Simulation summary

| compound | symmetry | case | method | result | observed |
|---|---|---|---|---|---|
| Ga₄TeS₃ | #8 | sheet, 2-layer stack | TASK | calculated smallest direct gap 2.059 eV | - |
| BaPtZn | #194 | Al_Zn defect, sublattice concentration 1/12 | HSE06 | density of states within about 0.4 eV of the Fermi level 0.383 states/eV per atom | - |
| OsSi₂ | #64 | Mn_Os defect (site 2 of 2), sublattice concentration 1/8 | HSE06 | calculated widest gap near the Fermi level 1.212 eV; calculated gap between filled and empty levels 1.212 eV; net spin moment of the cell 1 μB; largest spin moment on one atom 1.947 μB | undoped OsSi2 (β-FeSi2 type, orthorhombic, Cmce): band gap 1.4 eV (300 K, indirect) |
| MgNb₂Rh₃ | #123 | (110)-oriented surface, thickness t = 8.3 Å | PBEsol | surface energy 2.2 J/m² | - |